compound & space group & system & functional & result \\
\hline
B$_{2}$AsN & R3m & - & BEEF-vdW & ΔH$_{f}$ 0.14 eV/atom \\
NbW2S5Te & Cm & -1.5% biaxial strain in the (010) plane & vdW-DF & DOS within ~0.2 eV of E$_{F}$ 0.368 states/eV per atom \\